DFT results

the transition state in the aqueous cleavage of the Zr-O bond of Zr(OH)3-OZr(OH)3 (a cluster model of ZrO2) by acid hydrolysis with H3O⁺, 3 further explicit waters, etchant at 1 mol/L, hydrolysis; at this point: Zr-O breaks by ωB97M-V/SMD//B3LYP-D4 => Wiberg bond index of the Zr–O bond to the leaving group 0.04, q_IAO(central Zr) 1.84 e, IAO charge q(O) of the leaving atom -0.84 e